When potassium thallium gallium telluride (KTlGa2Te3) (C2/m) is calculated with DD-r2SCANH with spin-orbit coupling, the DD-r²SCANH Eg(min. direct) − Eg(fundamental) is 0.29 eV.